Computed values

According to r²SCAN, tetragonal K2SnSrTe4 (I-42m) (-0.75% uniaxial strain along [100]) (remark: doubtful) has a static relative permittivity of 10.4.
At the PBEsol level, orthorhombic Ga4S4SeTe (Imm2) (on the lattice of Al4S4TeSe) shows a static relative permittivity of 9.0.
At the PBEsol level, ZnAlPO (Pca21) shows a static relative permittivity of 12.8.
According to r²SCAN, trigonal Be7CdS5Se3 (P3m1) (+1.5% biaxial strain in the (0001) plane, other dimensions held) has a static relative permittivity of 8.0.
According to PBEsol, rhombohedral AsB2Na6P3 (R3) has a static relative permittivity of 11.7.
At the PBEsol level, MgBeSe2 (I-42d) shows a static relative permittivity of 8.1.
According to PBEsol, tetragonal Mg3Te5Zn2 (I-4m2) (+2.25% uniaxial strain along [001]) has a static relative permittivity of 9.4.
According to r²SCAN, tetragonal GeMoN4Na2 (I-4) (+1.6% uniaxial strain along [001], other dimensions held) has a static relative permittivity of 12.7.
According to PBEsol, triclinic CsKSSb2Se3 (P1) (-2.25% biaxial strain in the (001) plane) has a static relative permittivity of 16.1.
According to PBEsol, monoclinic As2BRb3 (C2/c) has a static relative permittivity of 9.3.
At the SG4 level, Mg2Cd2Se3Te (Pm) (remark: doubtful) shows a static relative permittivity of 9.2.
At the PBEsol level, orthorhombic Ag3Se2TaTe2 (Cmm2) shows a static relative permittivity of 7.1.
At the PBEsol level, rhombohedral barium stannate (R-3c) (remark: doubtful: the cell may not be fully relaxed) shows a static relative permittivity of 22.5. In experiments on BaSnO3 (Pm-3m), the static permittivity is 18 (298 K, at 2.5 MHz).
According to PBEsol, hexagonal gallium phosphide (-0.75% biaxial strain in the (10-10) plane) (remark: doubtful) has a static relative permittivity of 12.2. Experiment gives unstrained GaP (cubic, F-43m) a static permittivity of 11.11.
At the PBEsol level, orthorhombic Br3CsK2 (Immm) (at 2 GPa) shows a static relative permittivity of 5.1.
According to PBEsol, tetragonal LiNaSc2Te4 (I-4) has a static relative permittivity of 8.4.